With LDA, we obtain for an isolated sheet of ordered InTe0.5Se0.5 (Cm) (layer count 2) (remark: doubtful) an electron affinity of 4.20 eV.
Calculations on a (100)-cut slab of CuAsSe2 (roughly 8 angstroms thick, using the ordered phase's crystallographic axes, outermost arsenic atoms replaced by antimony) with GGA-PBEsol yield an electron affinity of 4.32 eV.
With GGA-PBEsol, we obtain for a (001)-oriented KScTi2O6 surface (C2/c) (thickness t = 8.8 Å) an electron affinity of 2.60 eV.
Calculations on a (001)-oriented CaScCuSe3 surface (P2_1/m) (thickness t = 16.9 Å) with optB88-vdW yield an electron affinity of 4.46 eV.
With HSE06@PBE, we obtain for a (111)-oriented antifluorite Mg2Si surface (thickness t = 7.3 Å) an electron affinity of 2.47 eV.
Calculations on an isolated sheet of Li2TeCl6 (P-31m) (layer count 3) with rVV10 yield an electron affinity of 4.84 eV.
With LDA, we obtain for the (11-20) surface of SrSn2Te3 (P-3m1) (11.3 Å film) an electron affinity of 3.87 eV.
Calculations on a (11-20)-oriented CsClF6 surface (R-3m) (thickness t = 5.7 Å) with r²SCAN yield an electron affinity of 4.48 eV.
Calculations on an isolated sheet of BiRhBr6 (C2) (layer count 2) with TM yield an electron affinity of 4.72 eV.
With PBEsol+D3(BJ), we obtain for a (010)-oriented KTlO surface (C2/m) (thickness t = 5.4 Å) an electron affinity of 2.13 eV.
Calculations on a (010)-oriented LuSeO3F surface (P2_1/m) (thickness t = 13.8 Å) with r2SCAN+D4 yield an electron affinity of 2.61 eV.
With GGA-PBEsol, we obtain for a (11-20)-cut slab of RbMgCrBr6 (~10 Å thick) an electron affinity of 5.38 eV.
Calculations on an isolated sheet of CuF3 (C2/m) (layer number N = 1) with HSE06+D3 yield an electron affinity of 8.13 eV.
Calculations on a (001)-oriented Rb2SrSnTe4 surface (I-42m) (thickness t = 11.9 Å) with r²SCAN yield an electron affinity of 4.00 eV.
Calculations on the (10-10) surface of Pb6STe5 (P-3m1) (11.7 Å film) with LDA yield an electron affinity of 4.21 eV.
Calculations on a (100)-cut slab of Na3CrO4 (roughly 10 angstroms thick, using the ordered phase's crystallographic axes, outermost oxygen atoms replaced by sulfur) with HSE (remark: doubtful) yield an electron affinity of 4.16 eV.
With OFR2, we obtain for a (0001) film of Li2NiO2 (about 10 Å thick) an electron affinity of 1.04 eV.
With r²SCAN, we obtain for a (001)-oriented Ge surface (P4_2/mnm) (10.0 Å thick hydrogen-passivated film) an electron affinity of 3.53 eV.
With GGA-PBEsol, we obtain for a (110)-oriented InBN2 surface (I-42d) (thickness t = 9.5 Å) an electron affinity of 4.19 eV.
Calculations on a (11-20)-oriented KBiSeTe surface (R3m) (thickness t = 4.4 Å) with r²SCAN yield an electron affinity of 2.56 eV.
Calculations on a (11-20)-oriented KNaGe2As2 surface (P3m1) (thickness t = 3.8 Å) with LAK yield an electron affinity of 2.21 eV.
Calculations on a neutral Se-on-Sb antisite (site 3 of 4) in a sheet of Bi2Sb4SeTe8 (30-atom cell) with HISS (remark: doubtful) yield an electron affinity of 5.29 eV.
Calculations on an isolated sheet of BiAs3S6 (P2_1/m) (layer count 2) with HSE06+D3 yield an electron affinity of 4.22 eV.
Calculations on a (110)-oriented Bi2Si2O7 surface (C2/m) (thickness t = 16.7 Å) with r2SCAN+D3(BJ)-ATM yield an electron affinity of 3.59 eV.
Calculations on a (10-11)-oriented SrMn2F6 surface (P-31m) (thickness t = 10.5 Å) with r²SCAN yield an electron affinity of 2.25 eV.
Calculations on a (010)-oriented ordered Cs0.4Li0.6At surface (C2/m) (thickness t = 7.2 Å) with r²SCAN yield an electron affinity of 1.82 eV.
Calculations on the (100) surface of SrCuNiF6 (C2) (8.1 Å film) with GGA-PBEsol yield an electron affinity of 6.00 eV.
With MS2, we obtain for a (110)-oriented BiNbO4 surface (Cmc2_1) (thickness t = 7.6 Å) an electron affinity of 4.22 eV.
Calculations on a (010)-oriented Fe2P2O7 surface (P2_1/c) (thickness t = 4.9 Å) with GAM yield an electron affinity of 4.63 eV.
With r2SCAN+D4, we obtain for a (10-10)-oriented CsMgI3 surface (P6_3/mmc) (thickness t = 14.1 Å) an electron affinity of 1.58 eV.
Calculations on a (010)-oriented BaHOCl surface (Pnma) (thickness t = 11.9 Å) with r²SCAN yield an electron affinity of 0.69 eV.
Calculations on a (11-20)-oriented NaBC surface (P6_3/mmc) (thickness t = 5.6 Å) with HISS yield an electron affinity of 1.36 eV.